Computed values

MgSnN2 (space group P3m1, no. 156), at 8 GPa / DFT (PBEsol) / volume per atom: 13.3 Å^3/atom
BaSrHf2O6 (space group Fm-3m, no. 225) / MACE-MPA-0 (machine-learned potential) (remark: without LO-TO splitting) / highest optical phonon frequency at Γ: 794 cm-1
CaSrTi2O6 (space group Amm2, no. 38), (001)-plane biaxial strain: -3%, cell clamped out of plane / DFT-LDA / calculated min. direct gap: 2.284 eV
LiF (space group Fm-3m), +1.6% uniaxial strain along [001], other dimensions held / r²SCAN+D4 / strain-induced change in total energy: 0.579 meV/atom / uniaxial stress (+ tensile, − compressive): 2.480 GPa